Calculated properties

Ru in P63/mmc, Ag on Ru's site at the top of the slip by 1/3[1-100] on (0001)
functional: DFT-r2SCAN
QTAIM charge of Ag in the site adjacent to the fault plane: -0.12 e
nearest-neighbor distance of Ag on the site nearest the fault plane: 2.68 Å
net atomic charge of Ag from Bader analysis, far from the fault: -0.12 e
Ag nearest-neighbour distance far from the fault plane: 2.702 Å
V_rel (far from the fault): 2.9 Å3